Computed values

ordered EuI1.25Br0.75 (space group Pm); r2SCAN+rVV10; density 6.20 g/cm³; energy above competing phases 11 meV/atom; cohesive energy 3.82 eV/atom
InMg2KS4 (space group I-42m); r2SCAN; density 2.73 g/cm³; energy above competing phases 111 meV/atom; cohesive energy 3.62 eV/atom